DFT results

| Formula | System | Functional | Remark | Hole mass (harmonic mean over directions) [m_e] |
|---|---|---|---|---|
| t-hafnia | biaxially strained by +1.5% in the (001) plane | r²SCAN | doubtful | 1.696 |